Simulation summary

According to transition-state theory on HSE06-D3(BJ)//r2SCAN+rVV10 with a ωB97M-V cluster correction, the reaction O-H* + O-SnI3* → (O)2SnI2* + HI (later ligand exchange; following O-H* + SnI4 → O-SnI3* + HI; the grafted Sn is bonded to one O of the surface) on amorphous SiO2 with 4.1 OH per nm² (1.45 nm² cell) (remark: r2SCAN+rVV10 missed its lab check on barriers; one patch of a glass that a learned potential made) has a base-10 logarithm of the rate constant in s⁻¹ for crossing the activation barrier at 100 °C of -7.8, a base-10 logarithm of the rate constant in s⁻¹ for crossing the activation barrier at 200 °C of -3.5, a base-10 logarithm of the rate constant in s⁻¹ for crossing the activation barrier at 300 °C of -0.7 and a base-10 logarithm of the rate constant in s⁻¹ for crossing the activation barrier at 400 °C of 1.3.